DFT results

[DFT-HSE06] wurtzite beryllium oxide, H_O center: r_min(H–Be), charge state q = +1 = 1.78 Å, off-center displacement of H (charge state +1) = 0.04 Å, r_min(H–Be), charge state q = -1 = 1.37 Å, off-center displacement of H (charge state -1) = 1.71 Å